When an ordered monolayer of the thiol C12H23F3S (R-SH → RS* + ½ H2, R = 12,12,12-trifluorododecyl) on pristine Cu(100) (Γ = 3.16 molecules nm⁻², 1/cell) is calculated with r²SCAN+rVV10 on rev-vdW-DF2 geometries (remark: not checked against measurements), the work function of the bare surface is 4.66 eV.